We ran DFT-r2SCAN on an O atom (bonded to 1 In and 2 Zn; 3.68 Å from the defect) at interstitial H (charge -1; as a hydroxyl; nearest metals Zn at 2.2 Å, Ga at 2.2 Å, Ga at 2.6 Å, Zn at 2.8 Å and In at 3.1 Å) in amorphous InGaZnO4 (remark: not checked against measurements; a learned potential made the glass; metals trap two of the electrons, and in HSE06 such forms are almost never as stable as charge +1; includes a lasting rearrangement of the glass; without the cell's charged background, about 0.2 eV higher per unit of positive charge; with the core hole its sign may differ) and found that its initial-state O 1s binding-energy shift (relative to its element's mean in the defect-free film) is -0.40 eV and its initial-state O 1s binding-energy shift (relative to the same atom without the defect) is -0.09 eV.